First-principles data

| Crystal | Symmetry | Case | Method | Remark | Result | experiment |
|---|---|---|---|---|---|---|
| tetragonal AgInCl4 | I-4 | - | HSE06 | doubtful: it relaxed to a cell whose proportions differ from the given one's by over 8% | volume 36 Å3/atom | - |
| cubic TiCu4Al | F-43m | - | PBEsol | - | resistivity ρ at 300 K 49 μΩ-cm | - |
| monoclinic HgZn3S2Se2 | Pm | - | SOGGA | - | bulk modulus B 68 GPa | - |
| AlB2-type ZrB2 | P6/mmm | - | GAM | - | ρ0λ along c 27.45 10⁻¹⁶ Ω m² | - |
| tetragonal Nb2N | P42/mnm | - | PBEsol | - | ρ0λ along c 8.707 10⁻¹⁶ Ω m² | - |
| monoclinic HfZrMo2Si2 | Cm | constrained to the HfZrTa2Si2 lattice | vdW-DF-cx | - | calculated Eg 0.0 eV | - |
| trigonal MgCdZnSe3 | P3m1 | - | MACE-MPA-0 (machine-learned potential) | - | lowest q = 0 optical phonon frequency ν_opt (minus sign if imaginary) 36.54 cm⁻¹ | - |
| GaO | F-43m | - | SevenNet-l3i5 (machine-learned potential) | - | energy relative to the Immm phase 431.2 meV/atom | - |
| tetragonal Rh2AuAl | P4/mmm | - | r2SCAN | - | D_calc 12.22 g/cm^3; average nearest-neighbor distance 2.667 Å; unit-cell parameter a 4.306 Å; c 3.148 Å; mean distance between the gold site and the 8 closest atoms 2.667 Å | - |
| fcc Pt | - | - | PBEsol | - | coefficient of linear expansion at 300 K averaged over the three principal axes 8.260 ppm/K; Grüneisen parameter at 300 K 2.572 | linear thermal expansion coefficient 8.8 10⁻⁶/K (293 K), Grüneisen parameter 2.54 (fcc, 298 K, from expansion, compressibility and heat capacity) |
| trigonal CdHg5Te6 | P3m1 | uniaxial strain ∥ [0001]: +1.6% | PBEsol | - | lowest q = 0 optical phonon frequency ν_opt (minus sign if imaginary) 15.21 cm⁻¹ | - |
| SrNa2SiTe4 | I-42m | - | r2SCAN | - | harmonic average of the effective mass of holes over crystal directions 0.721 m₀ | - |